First-principles data

We ran PBEsol on ScBa2NbO6 in P4/mmm (biaxial ε_∥ = +3%, (001) plane) (remark: doubtful) and found that its electron effective mass is 0.46 m_0. When ScGe2NbO6 in Amm2 (-3% biaxial strain parallel to (001), zero out-of-plane strain) is calculated with PBE, the average distance from each atom to its closest neighbor is 1.920 Å, the distance from niobium to the closest atom in its first coordination shell is 1.828 Å and the maximum distance from Nb to its first-shell neighbors is 1.966 Å. We ran PBEsol on an atomically thin sheet of W2MoS3Se3 (uniaxial strain of +2.4% in the sheet plane, transverse to the shortest primitive vector) (remark: doubtful) and found that its electron affinity (EA) is 3.76 eV. We ran MEAM (force field) on NiFe in R-3m (+2% uniaxial strain parallel to [11-20]) and found that its E_strained − E_unstrained is 2.672 meV atom⁻¹ and its uniaxial stress σ (positive in tension) is 3.570 GPa. When ordered Mg0.5Zn0.5F2 in Cmmm (biaxial ε_∥ = -2.25%, (001) plane) is calculated with LDA, the maximum distance from Mg to its first-shell neighbors is 1.978 Å. We ran PBEsol on a sheet of Hf2SSe2Te (-0.8% biaxial strain in its plane) (remark: doubtful) and found that its work function is 4.95 eV. When GaBN2 in Aem2 is calculated with rev-vdW-DF2, the electron effective mass is 0.54 m_0. We ran PET-MAD-S 1.6 (machine-learned potential) on rock-salt HfC in Fm-3m (+2.25% shear strain between [001] and [110]) and found that its E_strained − E_unstrained is 3.061 meV atom⁻¹ and its stress in shear is 3.530 GPa.